Computed values

formula  space group  case  method  energy relative to the R3m order with 20% unlike pairs [meV/atom]
YSc2GaN4  R3m, #160  30% unlike-species pairs, R3m ordering  SevenNet-l3i5 (machine-learned potential)  7.605
Y2ScAlN4  R3m, #160  30% unlike-species pairs, R3m ordering  PET-OMat-S+D3(BJ) (machine-learned potential)  -3.177